{"compound": "Mo", "space_group": "Im-3m", "system": "periodically ordered alloy containing 1 Te_Mo per 16 Mo lattice sites, Mo15Te (Pm-3m), neutral cell", "method": "DFT-r2SCAN", "remark": "good to about 1 Å³", "volume difference from the pure host crystal per tellurium atom [Å³]": 3.6}
{"compound": "the reaction RuCl2(CO)3* → RuCl2(CO)2* + CO* on Al-terminated RuAl(100) precovered with 13.0 H per nm²", "system": "1.07 nm² cell", "method": "optB88-vdW//rev-vdW-DF2", "remark": "the same calculation in rev-vdW-DF2 missed its lab check on clean surfaces' barriers; the barrier may be too high, as the path starts above the reactants' lowest state; the layer rearranges into a higher form than its reference, and a lower one may exist; any barrier to entering the layer is left out", "E_TS relative to the gas-phase reactant [eV]": -4.11}
{"compound": "CoSi2", "space_group": "Fm-3m", "system": "randomly placed Ga atoms on Si sites, 2.9 per 100 lattice sites, or 4% of the Si sites", "method": "r2SCAN on PBEsol geometries", "g(E_F), electronic density of states per atom at the Fermi level [states/(eV atom)]": 0.35}
{"compound": "aqueous-phase Ga–O bond scission in the Ga2O3 cluster model Ga(OH)2(H2O)-OGa(OH)2(H2O) by CH3COOH", "system": "extra explicit waters: 3, etchant: 1 M, path: new group binds to the metal first", "method": "ωB97M-V/C-PCM//B3LYP-D4", "remark": "this method missed its lab check; the change with temperature is unreliable; the metal has fewer neighbors than in many solids, so may react far more easily than its film; the metal may hold too few waters; ωB97M-V's barriers on metals are below measured ones; forms with a further bridge, which can be much lower, were left out", "log10 of the per-bond transition state theory rate in s⁻¹ at 80 °C in 1 M etchant": 4.1}
{"compound": "interstitial H near the interfaces of the Si(001)/SiO2/ZrO2 stack", "system": "0.4 Å into a-ZrO2 from interface 2 (first SiO2-ZrO2 interface), bonded to 1 O for q = +1, to 2 Zr for q = -1", "method": "TASK", "remark": "one site in one model; one charge is only metastable; the H stays a proton, with its electrons on the stack's own atoms; its depth differs with its charge; the same calculation in HSE06 missed its lab check", "0/-1 trap level above the silicon valence band edge [eV]": -1.03}
{"compound": "non-crystalline Ga-Zn oxide of metal composition Ga:Zn = 1:2", "system": "O atom (bonded to 4 Zn; 3.84 Å from the defect) at an O vacancy with one H 3.8 Å away (charge -1; as H on metal; the missing O was bonded to 2 Ga and 1 Zn; the metals nearest to the vacant site are Zn at 1.7 Å, Ga at 1.8 Å, Zn at 2.1 Å, Zn at 2.4 Å and Zn at 2.8 Å)", "method": "DFT-r2SCAN", "remark": "such values missed their lab check; a learned potential made the glass; metals trap two of the electrons, and in HSE06 such forms are almost never as stable as charge +1", "¹⁷O quadrupole coupling constant (C_Q) [MHz]": -1.93, "η (EFG)": 0.19}
{"compound": "boron nitride", "space_group": "F-43m, No. 216", "system": "Zn substituting for B, charge +1, spin 1, about C3v symmetry, nucleus: N with 4 B at 1.55 to 1.57 Å, 2.38 Å from the atom with the most spin, mean of 3 alike", "method": "DFT-HSE06", "a_iso(¹⁴N) [MHz]": 1.44, "¹⁴N anisotropic hyperfine constant b (A∥ = a + 2b) [MHz]": 1.27, "¹⁴N quadrupole coupling constant e²qQ/h [MHz]": 0.34, "quadrupole asymmetry parameter": 0.67, "Voronoi spin population of the atom [electrons]": 0.040, "s contribution to the site's PAW-sphere spin magnetisation [electrons]": 0.002}
{"compound": "aqueous species Au(C3H4N2)2⁺", "system": "linear, singlet, ligand bound by 2 ring N, protonated at ring N ×2; ligand, in any protonation state: imidazole", "method": "ωB97M-V/SMD//B3LYP-D4 with no outer waters", "energy of the highest occupied molecular orbital [eV]": -9.435, "lowest unoccupied MO energy (orbital may be spatially diffuse) [eV]": 1.061, "continuum solvation energy [kJ mol⁻¹]": -196.9, "dipole moment μ about the centre of mass [D]": 2.74}
{"compound": "Ir(hfac)(CO)2* → Ir(hfac)(CO)* + CO* on Ir(211) with 5.5 H atoms nm⁻² preadsorbed", "system": "1.82 nm² cell, hfac: hexafluoroacetylacetonate", "method": "rev-vdW-DF2", "Ir-C bond length in the transition state (breaking bond) [Å]": 2.35, "magnitude of the imaginary frequency at the transition state in the rigid-slab approximation [cm⁻¹]": 152, "Bader charge on the adsorbate in the transition state (net) [e]": -0.65, "zero-point vibrational energy correction to the forward reaction barrier [eV]": -0.01}
{"compound": "interstitial hydrogen in amorphous indium silicon oxide (In:Si = 5:1)", "system": "model 4 (155 atoms/cell), Fermi level at E_C, reservoir ½H2", "method": "HSE06 (relaxed in HSE06)", "remark": "a learned potential made the glass; not checked against measurements", "formation energy of the most favorable site in the +1 charge state [eV]": -1.24, "defect formation energy at the lowest-energy site (q = -1, only the hydride counted for q = -1) [eV]": 0.79}
{"compound": "a free-standing (101) film of 6 cation layers cut from rutile (P42/mnm) GeO2", "system": "2×1 cell, with 2 HF taken up on each face per 46 Å² cell", "method": "PBEsol on r2SCAN+rVV10 geometries", "remark": "not checked against measurements", "γ_surf (mean of both faces, relative to the crystal and free HF at 0 K) [J/m²]": 0.35, "E_rel (refs. bulk P42/mnm rutile and free HF, 0 K) [meV per cation]": 85.4, "reaction energy per HF taken up by the bare film (negative if exothermic) [eV]": -1.811}
{"compound": "Al(111) (clean surface)", "system": "ordered monolayer of the phosphonic acid C8H19O3P (R-PO(OH)2 → RPO3H* + ½ H2, R = octyl), packing density 4.84 molecules/nm², 1 per supercell", "method": "optB88-vdW on rev-vdW-DF2 geometries", "remark": "this kind of calculation missed its lab check; such changes were mostly too negative; noisy by about 0.05 eV; a thicker slab binds a little more weakly", "ΔΦ [eV]": -2.04}
{"compound": "a-In–Ga–Zn–O with cation ratio In:Ga:Zn = 3:2:1", "system": "O atom (bonded to 3 In and 1 Zn; 2.82 Å from the defect) at interstitial H (charge +1; as a hydroxyl; nearest metals Ga at 2.5 Å, In at 2.6 Å, In at 2.8 Å, In at 3.1 Å and In at 3.3 Å)", "method": "HSE06 on r2SCAN geometries", "remark": "such values missed their lab check; a learned potential made the glass", "¹⁷O quadrupole coupling constant (C_Q) [MHz]": -2.67}
{"compound": "monoclinic Ga2O3", "system": "Be_Ga–Cl_O, defect charge +2, Ga site with CN = 4 and O site with CN = 3, C1 point symmetry", "method": "DFT-r2SCAN", "remark": "the ground state's spin is unsure", "average Be–O bond length over 3 bonds to the defect Be [Å]": 1.592, "Cl-O bond distance at the defect site [Å]": 1.686, "total spin magnetic moment [Bohr magnetons]": 0}
{"compound": "the gas-phase addition W((CH3)3CN)2(N(CH3)2)2 + N2H4 → W((CH3)3CNH)((CH3)3CN)(N(CH3)2)2(NH2NH)", "method": "ωB97X-D3(BJ)", "Hirshfeld charge on W in the product [e]": 0.68}
{"compound": "reaction Mo(C6H6)2(g) + Si2H6(g) → MoSi2(s) + C6H6(g) + 3 C2H2(g) + 3 H2(g)", "method": "RPBE//rev-vdW-DF2", "remark": "this method missed its lab check, putting depositions too far uphill", "ZPE-uncorrected reaction energy (electronic energies only) [eV]": 3.26, "free energy of reaction, ΔG_r, at 200 °C and a partial pressure of 1 bar for each gas [eV]": -0.47, "free energy of reaction, ΔG_r, at 300 °C and a partial pressure of 1 bar for each gas [eV]": -1.17, "free energy of reaction, ΔG_r, at 400 °C and a partial pressure of 1 bar for each gas [eV]": -1.88}
{"compound": "ferroelectric orthorhombic HfO2", "system": "Mg_Hf–H_i, charge 0, spin 1/2, about C1 symmetry, nucleus: O with 1 Mg at 2.10 Å and 2 Hf at 2.24 to 2.27 Å, with the most spin", "method": "DD-PBE0 on HSE06 geometries", "remark": "this charge is never the stable one; the electron may be partly the host's own", "¹⁷O isotropic hyperfine coupling constant [MHz]": -44.4, "A_dip(¹⁷O) (A∥ = A_iso + 2A_dip) [MHz]": -124, "¹⁷O NQCC [MHz]": -14.1, "Voronoi spin population of the atom [electrons]": 0.831}
{"compound": "amorphous In-Ga-Zn oxide (In:Ga:Zn = 3:1:1)", "system": "O atom (neighbours Ga at 1.92 Å (which has 5 O), In at 2.08 Å (4 O), Zn at 2.09 Å (5 O), In at 2.22 Å (6 O)), defect-free, quenched sample 8", "method": "LAK ΔSCF on r2SCAN geometries", "remark": "not checked against measurements; a learned potential made the glass", "core-electron binding energy shift ΔCEBE of O 1s from the O mean in the defect-free film [eV]": 0.61}
{"compound": "amorphous Ga-Zn oxide (Ga:Zn = 1:1)", "system": "O atom (bonded to 2 Ga and 2 Zn; 2.67 Å from the defect) at interstitial H (charge -1; as H on metal; nearest metals Ga at 1.6 Å, Zn at 2.1 Å, Ga at 2.9 Å, Zn at 3.0 Å and Zn at 3.3 Å)", "method": "DFT-r2SCAN", "remark": "not checked against measurements; a learned potential made the glass; usually not the lowest form at this charge; without the cell's charged background, about 0.2 eV higher per unit of positive charge; with the core hole its sign may differ", "initial-state chemical shift of the O 1s binding energy from its mean in the defect-free film [eV]": 0.03, "change in the atom's initial-state O 1s binding energy on introducing the defect [eV]": -0.05}
{"compound": "solid W(C5H8N2)(CO)5 (C5H8N2 has SMILES Cn1[c-][n+](C)cc1)", "system": "molecular crystal, space group Cc, 4 formula units per primitive cell, hypothetical packing copied from the Cr analogue", "method": "rev-vdW-DF2", "⟨W–C⟩ [Å]": 2.072, "smallest intermolecular O–H separation [Å]": 2.31, "smallest intermolecular O–C separation [Å]": 2.97, "smallest intermolecular C–H separation [Å]": 2.73, "smallest intermolecular W–C separation [Å]": 4.25}
{"compound": "diffusion of Pt along the (10-12)[1-210] symmetric tilt GB in hcp Ru", "method": "RPBE", "remark": "the same calculation in r2SCAN missed its lab check", "ΔE_seg (reference: most stable solute site in bulk Ru, negative = segregation favored) [eV]": -0.17}
{"compound": "B adatom on free-standing monolayer 2H-MoSe2", "method": "DFT-HSE06", "thermodynamically stable charge state with the Fermi level at mid-gap [e]": 0.00, "upper limit of the stable charge-state range [e]": 1, "lowest accessible stable charge state q [e]": -1}
{"compound": "the gas-phase ligand exchange MoHCp(CO)3 + SiH2Cl2 → MoCpCl(CO)3 + SiH3Cl", "method": "PBE0-D3(BJ)//ωB97X-D3(BJ)", "remark": "not checked against measurements", "enthalpy of reaction at 298 K [kJ mol⁻¹]": 64.1}
{"compound": "interfacial Ru at coincident Rh(111)/Ti(0001)", "system": "solute coverage 1 atom per 1.00 nm², 16:13 coincidence cell, 13.9° rotation, Ti strained 1.6% and 1.6%", "method": "DFT-PBEsol", "remark": "the same calculation in r2SCAN missed its lab check; an idealized interface, with no sites tried inside the Ti; a lower structure may exist; the conductor would break within itself first", "Δ(2γ_int) per solute atom in the Rice-Wang model, solute on the Rh fracture surface (negative = embrittling) [eV]": -0.20}
{"compound": "SiO2(101) (α-cristobalite, 4.9 single silanols/nm²)", "system": "band of the rock of CH3 bonded to C (mixed with the skeletal bend at C bonded to three C and O; skeletal bend at Hf bonded to two Cl and three O; the 5th highest in wavenumber of 5 such; one mode per cell) at the reacting site after the step O-HfCl3* + tBuOH → O-HfCl2(OtBu)* + HCl (earlier: HfCl4 binds at O-H and loses Cl as HCl), computational cell 1.6 nm² in area", "method": "DFT-PBEsol", "remark": "such values missed their lab check in r2SCAN+rVV10; the product may have lower forms", "wave number (harmonic) [cm⁻¹]": 438}
{"compound": "4H-SiC", "system": "Cr_C, neutral defect with 2 unpaired electrons at the C k site of the 4H polytype, off-site Cr after relaxation (similar to a vacancy–interstitial pair), isotropic average", "method": "PBEsol (partly with r2SCAN force constants) + T-matrix and Boltzmann transport", "remark": "the same calculation in r2SCAN missed its lab check; leaves out scattering by the defect's spin or reorientation; from a small supercell, whose images affect the defect strongly", "lattice thermal conductivity at room temperature for a defect concentration of 1 × 10¹⁷ cm⁻³ [W/m-K]": 422, "κ_ph (T = 300 K, n_def = 1 × 10¹⁸ cm⁻³) [W/m-K]": 400, "lattice thermal conductivity at room temperature for a defect concentration of 1 × 10¹⁹ cm⁻³ [W/m-K]": 298, "κ_ph (T = 300 K, N_def = 1 × 10²⁰ cm⁻³) [W/m-K]": 149}
{"compound": "Sb_3 supported on hydroxylated α-Al2O3 (0001) with 15.3 bridging OH/nm²", "system": "lowest-energy 3D or upright configuration", "method": "r2SCAN+rVV10", "shortest Sb-Sb bond length in the cluster [Å]": 2.71, "shortest distance to a surface H atom [Å]": 2.92, "sum of the Bader charges of the cluster atoms [e]": 0.05, "Hirshfeld-partitioned net spin moment on the supported cluster [Bohr magnetons]": 0.9, "cluster–substrate binding energy excluding the relaxation of the detached cluster (positive = bound) [eV]": 0.46}
{"compound": "ScAl", "space_group": "Pm-3m", "system": "free-standing (111) slab, 0.49 nm thick,, 5-layer slab, Al-terminated on both sides", "method": "PBEsol on rescaled r2SCAN geometries", "remark": "not checked against measurements; partly reconstructed from the ideal cut", "formation energy per atom relative to the bulk compound at 0 K (chemical potential of excess atoms taken from aluminum metal) [eV/atom]": 0.813, "nominal-area surface energy γ (0 K, excess atoms at the chemical potential of bulk Al metal) [J/m²]": 1.68}
{"compound": "As dangling bond (backed by two Ga and one As) with O in place of the As near the interface of Al2O3 on As-terminated GaAs(001)", "system": "in the GaAs layer, 1.2 Å from its lower arsenic-terminated (001) boundary with Al2O3 (interface 2)", "method": "HISS", "remark": "one site in one model; a nearby site is lower; a lower state of another sort isn't counted; includes a wider rearrangement of the stack; the same calculation in HSE06 missed its lab check", "Fermi level position above the GaAs VBM where the stable charge state changes between 0 and -1 [eV]": 0.71}
{"compound": "zinc-blende GeSi", "space_group": "F-43m", "system": "W_Ge, ordered host, defect in charge state -2", "method": "DFT-PBEsol", "remark": "from a small supercell, whose images affect the defect strongly", "isotropic on-site force constant of W [eV/Å²]": 20.9}
{"compound": "Ag diffusion along the Σ11 (113)[1-10] symmetric tilt grain boundary in fcc Cu", "method": "DFT-PBEsol", "remark": "the same calculation in r2SCAN missed its lab check", "diffusion activation energy along [1-10], including any defect formation [eV]": 1.43, "diffusion activation energy along [33-2], including any defect formation [eV]": 1.86, "change in diffusion activation energy from bulk to boundary (direction of lowest activation energy) [eV]": -0.48, "activation energy in the easiest direction minus the bulk value, plus the segregation energy [eV]": -0.73}
{"compound": "gas-phase reaction Ru(C2H5)Cp(CO)2 + TiCl4 → RuCpCl(CO)2 + Ti(C2H5)Cl3", "method": "ωB97X-D3(BJ)", "entropy of reaction at 298 K and 1 bar [J/(mol K)]": 30.5, "ZPE correction to ΔH_rxn [kJ mol⁻¹]": -5.5}